rock-salt LaO | r²SCAN | incompressibility: 135 GPa
monoclinic MnSbSe2I in C2/m, No. 12 | r²SCAN+rVV10 | calculated direct-gap volume deformation potential aV: -1.74 eV | d ln μ/d ln V of the magnetic moment μ: 0.12 | bulk modulus: 34.4 GPa
rhombohedral FrNa2Cu3P2 in R-3m, No. 166 | r²SCAN with spin–orbit coupling | energy separation of the spin-split valence bands: 0.00 meV | α (VB spin splitting): 0.00 eV Å | conduction-band spin splitting Δc: 0.00 meV | spin-splitting coefficient αCB: 0.00 eV Å
Mg3Ir4Ga4 in Immm | r²SCAN | avg. Im ε_inter for λ from 800 to 2500 nm: 39
tetragonal CaRhPtGe2 in I-4m2, No. 119 | r²SCAN | C_abs/V of a small sphere in water (400–700 nm): 20 μm²/μm³ | C_abs/V of a small sphere in water (700–1350 nm): 6.0 μm²/μm³
Al2Te3 in Cc | r²SCAN+rVV10 | E above hull: 0.0 meV per atom | cohesive energy per atom: 3.53 eV/atom | density: 4.57 g/cc | E_form (SOC): -0.516 eV/atom; vs measured: Al2Te3 (phase not stated): cohesive energy 3.36 eV per atom (heats of formation), density 4.54 g/cm³, formation enthalpy -78 kcal/mol (298 K, combustion microbomb calorimetry)
orthorhombic La2PtCuGe4 in Amm2, No. 38 | r²SCAN | C_abs/V of a small sphere in water (400–700 nm): 16 μm²/μm³ | C_abs/V of a small sphere in water (700–1350 nm): 5.2 μm²/μm³
ScZn2In in P4/mmm | r²SCAN | plasma frequency: 6.20 eV | rms band velocity at the Fermi level: 6.82 ×10⁵ m/s | product of electrical resistivity ρ and carrier mean free path λ: 9.46 ×10⁻¹⁶ Ω m² | ħω_p,min: 5.92 eV | Drude plasma energy (maximum over directions): 6.71 eV | resistivity–mean free path product along the best axis: 8.24 ×10⁻¹⁶ Ω m²
triclinic Mg2Pd8Pt3 in P-1, No. 2 | r²SCAN | calculated band-gap energy: 0.00 eV
orthorhombic ordered YGa1.5Al1.5 in Pmmm, No. 47 | r²SCAN | lightness (L*): 86 | CIE 1976 a* coordinate: -2 | CIELAB b*: -1 | chroma C*: 2
monoclinic Gd2Fe12P7 in Pm, No. 6 | r²SCAN | maximum ρλ over the transport axes: 63.1 ×10⁻¹⁶ Ω m² | transport spin polarization: -4 %
Ba2InGa3 in Fmmm | r²SCAN | Ba 5d projected DOS at the Fermi level (states/eV per Ba atom): 0.53 | In 5s projected DOS at the Fermi level (states/eV per In atom): 0.006 | In 5p projected DOS at the Fermi level (states/eV per In atom): 0.58 | Ga 4s projected DOS at the Fermi level (states/eV per Ga atom): 0.006 | Ga 4p projected DOS at the Fermi level (states/eV per Ga atom): 0.47
tetragonal Hf2ZrTiN in P4/mmm, No. 123 | r²SCAN | Bader volume averaged over Hf sites: 19.3 Å^3 | Bader volume averaged over Zr sites: 21.2 Å^3 | Bader volume averaged over Ti sites: 14.3 Å^3 | Bader volume averaged over N sites: 12.2 Å^3
tetragonal La2Ni3GaGe4 in P-4m2, No. 115 | r²SCAN | number of electrons in occupied 4p states per Ge atom: 2.9 | occupied Ge 4p band center relative to the Fermi level: -3.32 eV
monoclinic Ge2SbS3 in P21/m, No. 11 | r²SCAN+rVV10 | mean net atomic charge of Ge from Bader analysis: 0.79 e | mean net atomic charge of Sb from Bader analysis: 0.74 e | mean net atomic charge of S from Bader analysis: -0.78 e
Cs3MgH5 in I4/mcm | r²SCAN | energy separation ΔE to the next valence band: 1.00 eV
tetragonal CsSnF5 in P4/mmm, No. 123 | HSE | calculated min. direct gap: 7.08 eV | calculated Eg^SOC: 7.08 eV | calculated direct band gap with SOC: 7.08 eV
orthorhombic LaYTe3 in Cmcm, No. 63 | HSE | calculated min. direct gap: 1.06 eV | calculated Eg^SOC: 0.37 eV | calculated direct band gap with SOC: 0.93 eV
RbKTeO3 in P-3 | r²SCAN | E above hull: 0.0 meV per atom | cohesive energy per atom: 3.69 eV/atom | density: 3.90 g/cc | E_form (SOC): -1.621 eV/atom
triclinic C6H14ClEuN10O7 in P-1, No. 2 | r²SCAN+rVV10 | energy separation to the next valence band of the same spin: 0.02 eV
monoclinic Tl2Pt5S6 in P21/c, No. 14 | r²SCAN | Bader volume averaged over Tl sites: 27.2 Å^3 | Bader volume averaged over Pt sites: 20.2 Å^3 | Bader volume averaged over S sites: 19.6 Å^3
Y2Ni3Ga5 in Ibam | r²SCAN | mean net atomic charge of Y from Bader analysis: 1.69 e | mean net atomic charge of Ni from Bader analysis: -0.66 e | mean net atomic charge of Ga from Bader analysis: -0.28 e
monoclinic Y3ZnIn3 in C2/m, No. 12 | r²SCAN | number of electrons in occupied 4d states per Y atom: 2.0 | occupied Y 4d band center relative to the Fermi level: -1.64 eV | number of electrons in occupied 3d states per Zn atom: 9.9 | occupied Zn 3d band center relative to the Fermi level: -7.45 eV | number of electrons in occupied 5s states per In atom: 1.2 | occupied In 5s band center relative to the Fermi level: -5.80 eV
rhombohedral LaSAt in R-3m, No. 166 | r²SCAN+rVV10 | conduction-band density-of-states effective mass: 3.7 mₑ | effective density of states for electrons at T = 300 K: 1.8e+20 cm^-3 | energy separation between the two lowest conduction bands: 0.66 eV | mh: 0.92 mₑ | hole DOS effective mass: 0.95 mₑ | valence-band effective DOS at 300 K: 2.3e+19 cm^-3